Calculated properties

[ωB97M-V/SMD//B3LYP-D4 with no outer waters] aqueous [TiO(C3H4O3)(OH)2]²⁻, distorted trigonal bipyramidal, singlet, ligand bound by 1 alcohol O and 1 carboxyl O; ligand, in any protonation state: L-lactate: Wiberg bond order between titanium and the ligand's alcohol oxygen = 0.63, Wiberg bond order between titanium and the coordinated carboxyl oxygen = 0.33, Ti–oxo bond order (Wiberg) = 1.67, smallest WBI between Ti and coordinated OH⁻ = 0.65, WBI_max(Ti–OH) = 0.72